diamond cubic Si (Fd-3m), Ge on Si's site next to interstitial Li, charge +1, C3v symmetry | PBEsol at r2SCAN's lattice | Li–Ge bond length at the defect (64-site supercell, single k-point) 2.439 angstrom